Crystal & Symmetry & Method & Incompressibility [GPa] & experiment \\
\hline
monoclinic MgCoGa2 intermetallic & No. 14 & SevenNet-l3i5 (machine-learned potential) & 92 & - \\
cubic CaSiO3 perovskite & Pm-3m & rigid-ion Morse (force field) & 235 & bulk modulus = 236 GPa (cubic perovskite, 300 K, isothermal, third-order Birch-Murnaghan fit, P-V equation of state) \\
infinite-layer barium cuprate & - & PBEsol & 113 & BaCuO2 (Im-3m): bulk modulus = 114 GPa \\
SrCaAu2Ga2 & P-3m1 & PBEsol & 61 & - \\
chalcopyrite AgAlSe2 & I-42d & GAM & 43 & - \\
BaSrO2 & P4/mmm & r2SCAN & 83 & - \\
Y2TeS & P63/mmc & PET-MAD-S 1.6 (machine-learned potential) & 71 & - \\
monoclinic InAl3AsSb3 & No. 8 & MACE-MPA-0 (machine-learned potential) & 51 & - \\
orthorhombic Ti2WCo intermetallic & No. 65 & PBEsol & 198 & - \\
MnFeCoNi & I-4m2 & MACE-MPA-0 (machine-learned potential) & 128 & - \\
rhombohedral Mg2LaAu4Zn intermetallic & No. 166 & PBEsol & 89 & - \\
rhombohedral Hf4Ti4C5 (hafnium titanium carbide) & No. 160 & PBEsol & 176 & - \\
rhombohedral RbNaTlBi intermetallic & No. 160 & MACE-MPA-0 (machine-learned potential) & 10 & - \\
MoCo2Ni & I-4m2 & PET-OMat-S (machine-learned potential) & 218 & - \\
trigonal Nb2Si3C5 & No. 156 & PET-OMAD-S (machine-learned potential) & 198 & - \\
HfNb2Sb & Cmcm & PBEsol & 154 & - \\